DFT results

α-cristobalite SiO2(101) with 4.9 single silanols per nm², reaction O-Hf(C5H5)(NMe2)2* + O3 → O-Hf(NMe2)2(C5H5O3)* (oxidant's insertion; following O-H* + HfCp(NMe2)3 → O-Hf(C5H5)(NMe2)2* + HNMe2; the grafted Hf is bonded to one O of the surface), 1.63 nm² cell; r2SCAN+rVV10; distance between C and O at the transition state, the shorter of two bonds the reaction forms 1.66 Å; TS bond distance C-O, longer of the two bonds formed in the reaction 2.67 Å; lower bound on the imaginary mode frequency at the first-order saddle point 245 cm^-1